Simulation summary

## O8Si2TiZr (space group P1)
PBEsol results
ρ: 2.091 g cm⁻³
average nearest-neighbor distance ⟨d_NN⟩: 1.678 Å
unit cell dimension a: 5.644 Å
b: 5.646 Å
c-axis length: 9.298 Å
average nearest-neighbor distance around Ti (CN = 4): 1.804 Å

## HfZrTi2O8 (space group I-4)
PBEsol results
ρ: 6.485 g cm⁻³
average nearest-neighbor distance ⟨d_NN⟩: 1.894 Å
unit cell dimension a: 4.937 Å
c-axis length: 10.37 Å
average nearest-neighbor distance around Zr (CN = 4): 2.139 Å
average nearest-neighbor distance around Ti (CN = 4): 1.847 Å

## Mg2N5P3Si4Zn2 (space group P1)
PBE results
ρ: 3.405 g cm⁻³
average nearest-neighbor distance ⟨d_NN⟩: 1.945 Å
unit cell dimension a: 5.359 Å
b: 5.997 Å
c-axis length: 6.901 Å
average nearest-neighbor distance around N (CN = 2): 1.769 Å

## NaLiH4N2 (space group Fdd2)
PBEsol results
ρ: 1.406 g cm⁻³
average nearest-neighbor distance ⟨d_NN⟩: 1.336 Å
b: 8.424 Å
c-axis length: 9.380 Å
average nearest-neighbor distance around Na (CN = 10): 2.580 Å
average nearest-neighbor distance around Li (CN = 10): 2.287 Å

## CSi7Ta8 (space group Fm-3m)
PBE results
ρ: 10.42 g cm⁻³
average nearest-neighbor distance ⟨d_NN⟩: 2.430 Å
unit cell dimension a: 10.18 Å
average nearest-neighbor distance around C (CN = 6): 2.237 Å
average nearest-neighbor distance around Si (CN = 6): 2.601 Å

## PbS2Se2Sn7Te4 (space group P1)
PBEsol results
ρ: 6.531 g cm⁻³
average nearest-neighbor distance ⟨d_NN⟩: 2.950 Å
unit cell dimension a: 7.425 Å
b: 8.616 Å
c-axis length: 8.621 Å
average nearest-neighbor distance around Pb (CN = 6): 3.092 Å

## Ta4CoNi (space group I422)
PBE results
ρ: 14.89 g cm⁻³
average nearest-neighbor distance ⟨d_NN⟩: 2.572 Å
average nearest-neighbor distance around Co (CN = 10): 2.594 Å
average nearest-neighbor distance around Ni (CN = 10): 2.594 Å

## GeN8Si2SnZn4 (space group P1)
PBE results
ρ: 5.537 g cm⁻³
average nearest-neighbor distance ⟨d_NN⟩: 1.857 Å
unit cell dimension a: 5.232 Å
b: 5.498 Å
c-axis length: 6.476 Å
average nearest-neighbor distance around Ge (CN = 4): 1.896 Å

## AlGa6InN8 (space group Cm)
r2SCAN results
ρ: 5.923 g cm⁻³
average nearest-neighbor distance ⟨d_NN⟩: 1.943 Å
unit cell dimension a: 11.89 Å
b: 3.216 Å
c-axis length: 11.16 Å
β (conventional cell): 118.0 degrees

## Ba3NBi (space group P63/mmc)
PBE results
ρ: 6.048 g cm⁻³
average nearest-neighbor distance ⟨d_NN⟩: 2.928 Å
unit cell dimension a: 7.726 Å
c-axis length: 6.745 Å
average nearest-neighbor distance around Bi (CN = 12): 3.990 Å
lab value: a = 7.611, c = 6.679 Å (2H, BaNiO3 type)

## CaMg8Sr3 (space group P3m1)
PBEsol results
ρ: 2.315 g cm⁻³
average nearest-neighbor distance ⟨d_NN⟩: 3.304 Å
unit cell dimension a: 6.363 Å
c-axis length: 10.17 Å
average nearest-neighbor distance around Sr (CN = 16): 3.749 Å
average nearest-neighbor distance around Ca (CN = 16): 3.731 Å

## Be2S6SeTeZn6 (space group Pm)
PBEsol results
ρ: 4.333 g cm⁻³
average nearest-neighbor distance ⟨d_NN⟩: 2.294 Å
unit cell dimension a: 6.560 Å
b: 3.790 Å
c-axis length: 12.66 Å
β (conventional cell): 100.0 degrees

## BaO12Pb3Ti4 (space group I4mm)
PBE results
ρ: 6.685 g cm⁻³
average nearest-neighbor distance ⟨d_NN⟩: 2.006 Å
unit cell dimension a: 7.733 Å
c-axis length: 9.491 Å
average nearest-neighbor distance around Pb (CN = 4): 2.479 Å
average nearest-neighbor distance around Ba (CN = 4): 2.774 Å

## GaInO3 (space group R3c)
PBE results
ρ: 6.705 g cm⁻³
average nearest-neighbor distance ⟨d_NN⟩: 2.001 Å
unit cell dimension a: 5.330 Å
c-axis length: 14.04 Å
average nearest-neighbor distance around In (CN = 6): 2.206 Å
average nearest-neighbor distance around Ga (CN = 6): 2.057 Å

## SiSn3 (space group I-42d)
PBEsol results
ρ: 6.634 g cm⁻³
average nearest-neighbor distance ⟨d_NN⟩: 2.821 Å
unit cell dimension a: 7.910 Å
c-axis length: 6.149 Å
average nearest-neighbor distance around Sn (CN = 6): 3.008 Å
average nearest-neighbor distance around Si (CN = 6): 2.849 Å

## LaLi5Si4 (space group P4/m)
PBEsol results
ρ: 2.803 g cm⁻³
average nearest-neighbor distance ⟨d_NN⟩: 2.595 Å
unit cell dimension a: 7.623 Å
c-axis length: 2.915 Å
average nearest-neighbor distance around La (CN = 4): 2.982 Å
average nearest-neighbor distance around Li (CN = 4): 2.730 Å

## K4S3Se3 (space group P1)
PBEsol results
ρ: 2.887 g cm⁻³
average nearest-neighbor distance ⟨d_NN⟩: 2.586 Å
unit cell dimension a: 6.375 Å
b: 6.382 Å
c-axis length: 7.354 Å
average distance from S to the nearest atom: 2.149 Å

## SrZn4Cu (space group Cmmm)
PBEsol results
ρ: 6.607 g cm⁻³
average nearest-neighbor distance ⟨d_NN⟩: 2.650 Å
unit cell dimension a: 5.477 Å
b: 9.126 Å
c-axis length: 4.150 Å
average nearest-neighbor distance around Cu (CN = 6): 2.566 Å

## Na2NbO6Ta (space group P4/m)
PBEsol results
ρ: 5.804 g cm⁻³
average nearest-neighbor distance ⟨d_NN⟩: 2.083 Å
unit cell dimension a: 5.484 Å
c-axis length: 3.956 Å
average nearest-neighbor distance around Nb (CN = 6): 1.977 Å
average nearest-neighbor distance around Ta (CN = 6): 1.980 Å

## HfO8Si2Sn (space group P-1)
PBE results
ρ: 6.550 g cm⁻³
average nearest-neighbor distance ⟨d_NN⟩: 1.835 Å
unit cell dimension a: 4.593 Å
b: 5.338 Å
c-axis length: 5.349 Å
average nearest-neighbor distance around Sn (CN = 6): 2.072 Å

## Ga4N3P (space group P-43m)
PBE results
ρ: 5.282 g cm⁻³
average nearest-neighbor distance ⟨d_NN⟩: 2.057 Å
unit cell dimension a: 4.800 Å
average nearest-neighbor distance around N (CN = 4): 2.031 Å
average nearest-neighbor distance around P (CN = 4): 2.237 Å

## NaLiCrO4 (space group Cmcm)
PBEsol results
ρ: 2.777 g cm⁻³
average nearest-neighbor distance ⟨d_NN⟩: 1.795 Å
unit cell dimension a: 6.083 Å
b: 9.026 Å
c-axis length: 6.357 Å
average nearest-neighbor distance around Na (CN = 4): 2.360 Å

## CaSr7 (space group Fm-3m)
PBE results
ρ: 2.556 g cm⁻³
average nearest-neighbor distance ⟨d_NN⟩: 4.218 Å
unit cell dimension a: 11.93 Å
average nearest-neighbor distance around Sr (CN = 12): 4.218 Å
average nearest-neighbor distance around Ca (CN = 12): 4.218 Å

## Al3O6Sc (space group R3)
PBEsol results
ρ: 3.986 g cm⁻³
average nearest-neighbor distance ⟨d_NN⟩: 1.888 Å
unit cell dimension a: 4.921 Å
c-axis length: 13.22 Å
average nearest-neighbor distance around Al (CN = 6): 1.930 Å

## scandium orthotantalate (ScTaO4) (space group P2_1)
PBEsol results
ρ: 7.424 g cm⁻³
average nearest-neighbor distance ⟨d_NN⟩: 2.013 Å
unit cell dimension a: 4.999 Å
b: 5.059 Å
c-axis length: 5.202 Å
β (conventional cell): 99.71 degrees

## MgO6Sn2Zn (space group R3)
PBE results
ρ: 5.943 g cm⁻³
average nearest-neighbor distance ⟨d_NN⟩: 2.060 Å
unit cell dimension a: 5.350 Å
c-axis length: 14.30 Å
average nearest-neighbor distance around Zn (CN = 3): 2.057 Å
average nearest-neighbor distance around Mg (CN = 3): 2.076 Å

## Al12HfZr3 (space group Amm2)
r2SCAN results
ρ: 4.709 g cm⁻³
average nearest-neighbor distance ⟨d_NN⟩: 2.822 Å
unit cell dimension a: 5.650 Å
b: 5.651 Å
c-axis length: 17.14 Å
average nearest-neighbor distance around Zr (CN = 12): 2.898 Å

## AlIn2GaTeSe3 (space group Cm)
PBE+D3(BJ) results
ρ: 5.085 g cm⁻³
average nearest-neighbor distance ⟨d_NN⟩: 2.590 Å
unit cell dimension a: 16.71 Å
b: 3.968 Å
c-axis length: 6.863 Å
β (conventional cell): 97.53 degrees

## I6PbSrTl2 (space group C2/m)
r2SCAN results
ρ: 5.657 g cm⁻³
average nearest-neighbor distance ⟨d_NN⟩: 3.296 Å
unit cell dimension a: 15.35 Å
b: 4.701 Å
c-axis length: 11.92 Å
β (conventional cell): 90.40 degrees

## Al4CdMgO8 (space group F-43m)
PBEsol results
ρ: 4.390 g cm⁻³
average nearest-neighbor distance ⟨d_NN⟩: 1.944 Å
unit cell dimension a: 8.261 Å
average nearest-neighbor distance around Al (CN = 6): 1.935 Å

## Ta2Nb2As4SbP3 (space group Cm)
PBEsol results
ρ: 8.393 g cm⁻³
average nearest-neighbor distance ⟨d_NN⟩: 2.569 Å
unit cell dimension a: 9.270 Å
b: 3.349 Å
c-axis length: 13.65 Å
β (conventional cell): 97.51 degrees

## SrCaIr2O6 (space group Amm2)
PBE results
ρ: 8.344 g cm⁻³
average nearest-neighbor distance ⟨d_NN⟩: 2.107 Å
unit cell dimension a: 7.433 Å
b: 3.243 Å
c-axis length: 10.04 Å
average nearest-neighbor distance around Ca (CN = 8): 2.483 Å